Simulation summary

Compound, Space group, System, lab value, Functional, Remark, Result
Cs₄BeP₂ (11-20) surface, No. 166, film thickness 14.9 Å, -, HSE06 hybrid DFT, -, mean NN distance 2.847 Å; vertical distance between the film's topmost and bottommost nuclei 12.68 Å; min. internuclear distance 1.991 Å
RbInBiH, R3m, -, -, r2SCAN0, -, theoretical widest gap in the density of states around EF 1.271 eV; theoretical E_gap (HOMO-LUMO) 1.271 eV
VPt₃S₄Se₄, -, "indium replacing platinum (next to 3 S and 3 Se) in a sheet, substitution level 1/9", -, HLE17, -, net magnetic moment of the simulation cell (spin only) 2 μB; highest spin moment of any atom 1.661 μB
Pt₂Ge, No. 157, -, -, r2SCAN meta-GGA, -, lattice constant a 6.725 Å; unit cell dimension c 3.556 Å
VMoC (11-20) surface, No. 156, film thickness 4.4 Å, -, r2SCAN+SOC, doubtful: it includes the strain energy of another functional's geometry, surface energy γ 3.46 J m-2
SiBiTe₃, -, 2D sheet, -, HSE06 hybrid DFT, -, theoretical widest gap in the density of states around EF 2.004 eV; theoretical E_gap (HOMO-LUMO) 2.004 eV
W₂Ru₂CoPdSi₆, No. 42, -, -, DFT-LDA, doubtful: it includes the strain energy of another functional's geometry, mixing energy relative to WRuCoSi₃ and WRuPdSi₃ in the Pmm2 structure -9.080 meV atom⁻¹
Cu₂ZnGeTe₂Se₂, No. 42, -, -, HSE06 hybrid DFT, doubtful: it includes the strain energy of another functional's geometry, mixing energy relative to Cu₂ZnGeTe₄ and Cu₂ZnGeSe₄ in the I-42m structure 22.20 meV atom⁻¹
Sr₃Al₂MoO₉, No. 164, -, -, DFT (PBEsol), -, Hill shear modulus 106.3 GPa; polycrystalline Young's modulus (Hill) 264.0 GPa; single-crystal elastic constant C11 328.1 GPa; single-crystal elastic constant C12 101.1 GPa
MoN2, P-6m2, "(11-20) surface, 8.7 Å film", -, DFT-LDA, -, E_vac − EF 3.59 eV
Mg2TiSn, P4/mmm, "In substituting for Mg, 1 in 16", -, r2SCAN+rVV10, -, density of states within about 0.4 eV of the Fermi energy 0.590 states/eV per atom
RhAg2F8, C2/m, "(100) surface, 14.5 Å film", -, r2SCAN meta-GGA, doubtful, E_vac − EF 7.19 eV
delafossite CuInO2, R-3m, "Be substituting for In, 1 in 7", -, SevenNet-l3i5 (machine-learned potential), -, substitutional energy -0.58 eV
wolframite-type ScTaO₄, -, -, -, r2SCAN meta-GGA, -, median photon energy of the optical transitions 8.189 eV
W₂Ga₂Al₇, -, "slab cut parallel to the (010) plane, ca. 12 Å thick, in the ordered crystal's own setting, outermost Ga sites occupied by In", -, r2SCAN meta-GGA, -, E_vac − EF 4.38 eV
Ga₄PAsSb₂, No. 160, "neutral arsenic-on-gallium antisite (next to 3 P and 1 Sb), 32-atom supercell, referenced to the pure elements", -, vdW-DF-cx, doubtful: it includes the strain energy of another functional's geometry, energy of formation 1.71 eV
ZrTaS₂Te₂, No. 156, "niobium replacing tantalum, substitution level 1/4", -, rVV10, -, substitutional energy -0.27 eV
In₂PSb, No. 5, -, -, DFT-LDA, doubtful: it includes the strain energy of another functional's geometry, E_form -0.13 eV atom⁻¹
15R-ZnS, No. 160, -, "ZnS (zinc blende, F-43m): band gap 3.68 eV (direct, bulk)", rev-vdW-DF2, -, theoretical widest gap in the density of states around EF 2.030 eV; theoretical E_gap (HOMO-LUMO) 2.030 eV
K₂NaYCl₆, No. 148, -, -, DFT (PBEsol), -, E_form -2.13 eV atom⁻¹
AgP₂F₁₂, No. 2, "2D sheet, layer number N = 1", -, r2SCAN+D3(BJ), "doubtful: the average over energy may be far from the value at the Fermi level itself, and can even change the other way", density of states within about 0.2 eV of the Fermi energy 0.366 states/eV per atom
CdHgZn₃Te₅ (010) surface, No. 8, film thickness 8.8 Å, -, r2SCAN meta-GGA, -, electron affinity (EA) 3.61 eV
SnGe5, Cm, -, -, DFT (PBEsol), -, theoretical E_gap (HOMO-LUMO) 0.000 eV
Au2AgIn2, Pmmn, -, -, OFR2, -, theoretical band gap 0.00 eV
YScN₂ (001) surface, No. 141, film thickness 13.9 Å, -, MS2, -, ionization energy 3.32 eV
Hf₂Sn₂S₅Te₃, No. 8, -, -, HSE06 hybrid DFT, -, density of states within about 0.4 eV of the Fermi energy 0.136 states/eV per atom
Mg₂Pd₃Zn, No. 123, -, -, DFT (PBEsol), without LO-TO splitting, maximum zone-center phonon frequency (no LO-TO splitting) 297 cm-1
MgV₂O₄, No. 141, "gold replacing vanadium, substitution level 1/8", -, HSE03, doubtful: the cell isn't fully relaxed, density of states within about 0.4 eV of the Fermi energy 0.022 states/eV per atom; spin polarisation of the electronic states near the Fermi level 4.17 %; net magnetic moment of the simulation cell (spin only) 2 μB; highest spin moment of any atom 1.659 μB
Pd₄Cu₅, No. 71, "neutral palladium vacancy, 27-atom supercell, Cu-rich conditions", -, SevenNet-0 (machine-learned potential), -, energy of formation 0.94 eV
Fe₂Co₂Ni (100) surface, No. 107, film thickness 7.4 Å, -, r2SCAN meta-GGA, -, surface energy γ 2.51 J m-2
trigonal silver fulminate (AgNCO), R-3, "P substituting for C, 1 in 6", -, HSE06 hybrid DFT, "doubtful: a missing or small moment may come from starting with too little spin, or none", theoretical widest gap in the density of states around EF 1.426 eV; theoretical E_gap (HOMO-LUMO) 0.000 eV; net magnetic moment of the simulation cell (spin only) 0.000 μB; highest spin moment of any atom 0.000 μB
Mg3RuPd2Ge3, P-62m, -, -, SOGGA, -, E_form -0.49 eV atom⁻¹